Calculated properties

CrN3Ti2 (Immm) | WC | density of states within about 0.2 eV of the Fermi level 0.368 states/eV per atom | spin polarisation near the Fermi level -20.88 % | largest spin moment on one atom 1.944 μB
Al4As3Ga3P4 (R3m) | GGA-PBE | formation energy -0.48 eV/atom
GaMn (Pm-3m) | MACE-MPA-0 (machine-learned potential) (remark: not the ground state) | volume 13.8 Å³/atom
Hf3N7SiZr3 (I4mm) | GGA-PBE | density of states within about 0.4 eV of the Fermi level 0.308 states/eV per atom
NbO8Sc2Ta (Immm) | r²SCAN | density 5.702 g/cm³ | mean distance to the nearest neighbour 1.996 Å | lattice constant a 6.257 Å | lattice constant b 6.670 Å | lattice constant c 6.862 Å | mean distance from the Sc site to its 6 nearest neighbours 2.108 Å
Ag3Ir3Mo2W4 (Pm), -1% biaxial strain in the (001) plane | GGA-PBEsol | volume 15.0 Å³/atom
AlAs2B (I2_12_12_1) | GGA-PBEsol | computed smallest direct gap 0.766 eV
ZnCoNiO4 (Imma) | r²SCAN | net magnetic moment 0.14 μB/atom
CLiNi3 (Pm-3m) | GGA-PBE | volume 10.6 Å³/atom
tausonite (O3SrTi), started as Pmmm | HSE | computed band gap 3.34 eV; vs measured: band gap = 3.2 eV (bulk)
Co5Re3 (Pmm2), +1.2% biaxial strain in the (010) plane | GGA-PBEsol | lattice constant a 2.640 Å | lattice constant b 4.096 Å | lattice constant c 9.018 Å | density 14.53 g/cm³ | mean distance to the nearest neighbour 2.505 Å | shortest distance from Re to its first shell of neighbours 2.506 Å
Hf4S5Se3, ultrathin sheet, +2.4% biaxial strain in its plane | revTPSS | electron affinity 5.09 eV
Sn2GeSi5 (R3m), +2% biaxial strain in the (100) plane | GGA-PBE | energy relative to the unstrained cell 8.664 meV/atom | mean in-plane stress, positive in tension 2.742 GPa
Mo2SSe7W2 (P3m1) | DFT-LDA | volume 19.3 Å³/atom
PbCd2ZnSe4 (P3m1), at 3 GPa | HSE06@PBE | computed smallest direct gap 1.806 eV
WSe3 (P4/ncc), -1% biaxial strain in the (001) plane | HSE | computed smallest direct gap 0.728 eV